DFT results

Crystal & System & Theory & Remark & Initial-state ΔBE(O 1s) vs. the O mean in the defect-free film [eV] & Change in the atom's initial-state O 1s binding energy on introducing the defect [eV] \\
\hline
non-crystalline In–Ga–Zn oxide with [In]:[Ga]:[Zn] = 4:1:1 & O atom (bonded to 4 In; 3.00 Å from the defect) at an O vacancy with one H 2.5 Å away (charge -1; as H on metal; the missing O was bonded to 4 In; the metals nearest to the vacant site are In at 1.9 Å, In at 2.0 Å, In at 2.0 Å, In at 2.4 Å and In at 3.7 Å) & r²SCAN & not checked against measurements; a learned potential made the glass; the structure isn't a minimum in HSE06; it may ionize in a larger cell; metals trap two of the electrons, and in HSE06 such forms are almost never as stable as charge +1; includes a lasting rearrangement of the glass; without the cell's charged background, about 0.2 eV higher per unit of positive charge; with the core hole its sign may differ & -0.20 & 0.27 \\
Ga-Zn-O in the amorphous phase (Ga:Zn at. ratio 5:1) & O atom (bonded to 2 Ga and 1 Zn; to 3 Ga without the defect; 3.43 Å from the defect) at interstitial H (charge -1; as a hydroxyl; nearest metals Ga at 2.4 Å, Zn at 2.5 Å, Zn at 2.5 Å, Ga at 2.6 Å and Ga at 2.7 Å) & r²SCAN & not checked against measurements; a learned potential made the glass; metals trap two of the electrons; includes a lasting rearrangement of the glass; without the cell's charged background, about 0.2 eV higher per unit of positive charge; with the core hole its sign may differ & 0.05 & -0.17 \\
In-Ga-O in the amorphous phase (In:Ga at. ratio 1:2) & O atom (bonded to 3 Ga; 2.79 Å from the defect) at an O vacancy holding one H (charge -1; as H on metal; the missing O was bonded to 1 In and 3 Ga; nearest metals Ga at 1.4 Å, Ga at 2.0 Å, Ga at 2.3 Å, In at 3.1 Å and Ga at 3.3 Å) & r²SCAN & not checked against measurements; a learned potential made the glass; metals trap two of the electrons, and in HSE06 such forms are almost never as stable as charge +1; without the cell's charged background, about 0.2 eV higher per unit of positive charge; with the core hole its sign may differ & -0.41 & -0.05 \\
non-crystalline In–Ga–Zn oxide with [In]:[Ga]:[Zn] = 3:2:1 & O atom (bonded to 3 In; to 4 In without the defect; 3.88 Å from the defect) at interstitial H (charge -1; as a hydroxyl; nearest metals In at 2.6 Å, Ga at 2.6 Å, In at 2.6 Å, In at 2.6 Å and Ga at 2.9 Å) & r²SCAN & not checked against measurements; a learned potential made the glass; it may ionize in a larger cell; metals trap two of the electrons, and in HSE06 such forms are almost never as stable as charge +1; without the cell's charged background, about 0.2 eV higher per unit of positive charge; with the core hole its sign may differ & -0.46 & -0.04 \\
non-crystalline In–Ga–Zn oxide with [In]:[Ga]:[Zn] = 1:4:1 & O atom (bonded to 1 In and 2 Ga; 2.73 Å from the defect) at an O vacancy holding one H (charge +1; as H on metal; the missing O was bonded to 3 Ga; nearest metals Ga at 1.8 Å, Ga at 2.0 Å, Ga at 2.5 Å, Ga at 3.4 Å and In at 3.6 Å) & r²SCAN & not checked against measurements; a learned potential made the glass; without the cell's charged background, about 0.2 eV higher per unit of positive charge; with the core hole its sign may differ & 0.48 & 0.24 \\
melt-quenched amorphous InGaZnO$_{4}$ (quench rate 270 K/ps) & O atom (bonded to 3 In and 1 Zn; 3.42 Å from the defect) at an O vacancy (charge +2; the missing O was bonded to 1 In and 2 Ga; nearest metals Ga at 2.0 Å, In at 2.1 Å, In at 2.8 Å, Ga at 3.0 Å and Ga at 3.1 Å) & r²SCAN & not checked against measurements; a learned potential made the glass; without the cell's charged background, about 0.2 eV higher per unit of positive charge; with the core hole its sign may differ & 0.43 & -0.04 \\
non-crystalline In–Ga–Zn oxide with [In]:[Ga]:[Zn] = 5:1:3 & O atom (bonded to 3 In and 1 Zn; 2.53 Å from the defect) at an O vacancy holding two H (charge +2; as one H on metal and a hydroxyl; the missing O was bonded to 2 In and 2 Zn; nearest metals In at 1.9 Å, Zn at 2.1 Å, Zn at 2.2 Å, In at 2.6 Å and Zn at 3.7 Å) & r²SCAN & not checked against measurements; a learned potential made the glass; without the cell's charged background, about 0.2 eV higher per unit of positive charge; with the core hole its sign may differ & 0.33 & 0.04 \\
In-Ga-O in the amorphous phase (In:Ga at. ratio 1:1) & O atom (bonded to 4 In; 3.23 Å from the defect) at an O vacancy with one H 2.1 Å away (charge -1; as H on metal; the missing O was bonded to 2 In and 1 Ga; the metals nearest to the vacant site are Ga at 1.6 Å, In at 2.0 Å, In at 2.2 Å, In at 3.7 Å and Ga at 3.7 Å) & r²SCAN & not checked against measurements; a learned potential made the glass; it may ionize in a larger cell; metals trap two of the electrons, and in HSE06 such forms are almost never as stable as charge +1; without the cell's charged background, about 0.2 eV higher per unit of positive charge; with the core hole its sign may differ & 0.33 & -0.10 \\
amorphous In-Ga oxide (In:Ga = 2:1) & O atom (bonded to 4 In; 3.49 Å from the defect) at interstitial H (charge -1; as a hydroxyl; nearest metals In at 2.5 Å, In at 2.6 Å, In at 2.7 Å, Ga at 2.8 Å and Ga at 3.1 Å) & r²SCAN & not checked against measurements; a learned potential made the glass; metals trap two of the electrons, and in HSE06 such forms are almost never as stable as charge +1; includes a lasting rearrangement of the glass; without the cell's charged background, about 0.2 eV higher per unit of positive charge; with the core hole its sign may differ & 0.57 & 0.37 \\
Ga-Zn-O in the amorphous phase (Ga:Zn at. ratio 1:1) & O atom (bonded to 2 Ga and 1 Zn; 3.31 Å from the defect) at interstitial H (charge -1; as a hydroxyl; nearest metals Zn at 2.4 Å, Zn at 2.5 Å, Ga at 2.6 Å, Ga at 2.8 Å and Zn at 3.0 Å) & r²SCAN & not checked against measurements; a learned potential made the glass; metals trap two of the electrons; includes a lasting rearrangement of the glass; without the cell's charged background, about 0.2 eV higher per unit of positive charge; with the core hole its sign may differ & -0.15 & -0.57 \\
non-crystalline In–Ga–Zn oxide with [In]:[Ga]:[Zn] = 1:2:1 & O atom (bonded to 2 Ga and 2 Zn; 3.65 Å from the defect) at an O vacancy holding one H (charge +1; as H on metal; the missing O was bonded to 1 In, 1 Ga and 1 Zn; nearest metals Ga at 1.8 Å, Zn at 2.3 Å, In at 2.6 Å, Ga at 3.2 Å and Zn at 3.3 Å) & r²SCAN & not checked against measurements; a learned potential made the glass; without the cell's charged background, about 0.2 eV higher per unit of positive charge; with the core hole its sign may differ & 0.23 & -0.33 \\
amorphous Ga2O3 & O atom (bonded to 3 Ga; 2.67 Å from the defect) (the higher in shift of 2 such) at an O vacancy holding two H (charge 0; as two H on metals; the missing O was bonded to 3 Ga; nearest metals Ga at 1.8 Å, Ga at 1.9 Å, Ga at 2.0 Å, Ga at 2.8 Å and Ga at 3.2 Å) & r²SCAN & not checked against measurements; a learned potential made the glass; with the core hole its sign may differ & -0.36 & -0.17 \\
amorphous In-Zn oxide (In:Zn = 5:1) & O atom (bonded to 3 In and 1 Zn; to 2 In and 1 Zn without the defect; 3.47 Å from the defect) at an O vacancy (charge 0; the missing O was bonded to 3 In; nearest metals In at 1.5 Å, In at 1.9 Å, In at 2.7 Å, In at 2.8 Å and Zn at 2.9 Å) & r²SCAN & not checked against measurements; a learned potential made the glass; with the core hole its sign may differ & 0.66 & 0.37 \\
non-crystalline In–Ga–Zn oxide with [In]:[Ga]:[Zn] = 2:1:3 & O atom (bonded to 2 In and 2 Zn; 2.64 Å from the defect) at an O vacancy holding one H (charge +1; as H on metal; the missing O was bonded to 3 In and 1 Zn; nearest metals In at 2.0 Å, In at 2.1 Å, Zn at 2.5 Å, In at 2.6 Å and Zn at 3.2 Å) & r²SCAN & not checked against measurements; a learned potential made the glass; without the cell's charged background, about 0.2 eV higher per unit of positive charge; with the core hole its sign may differ & 0.67 & 0.10 \\
Ga-Zn-O in the amorphous phase (Ga:Zn at. ratio 2:1) & O atom (bonded to 3 Ga; 2.74 Å from the defect) at an O vacancy (charge +2; the missing O was bonded to 3 Ga; nearest metals Ga at 2.3 Å, Ga at 2.4 Å, Ga at 2.7 Å, Zn at 2.9 Å and Ga at 3.1 Å) & r²SCAN & not checked against measurements; a learned potential made the glass; includes a lasting rearrangement of the glass; without the cell's charged background, about 0.2 eV higher per unit of positive charge; with the core hole its sign may differ & -0.03 & -0.01 \\
non-crystalline In–Ga–Zn oxide with [In]:[Ga]:[Zn] = 1:3:6 & O atom (bonded to 3 Ga; 3.87 Å from the defect) at an O vacancy holding two H (charge +2; as one H on metal and a hydroxyl; the missing O was bonded to 1 Ga and 3 Zn; nearest metals Ga at 1.6 Å, Zn at 2.1 Å, Zn at 2.1 Å, Zn at 2.6 Å and In at 3.4 Å) & r²SCAN & not checked against measurements; a learned potential made the glass; without the cell's charged background, about 0.2 eV higher per unit of positive charge; with the core hole its sign may differ & 0.77 & 0.53 \\